the Li-Ti-Rh-Pb compound LiTiRhPb [F-43m, no. 216] was studied in DFT (r2SCAN), where its formation energy equals -0.49 eV/atom.

Within DFT-LDA, thallium silver cadmium sulfide (TlAgCdS2) [P2/c, no. 13] (remark: doubtful: it includes the strain energy of another functional's geometry) is found to have a formation energy of -0.29 eV/atom.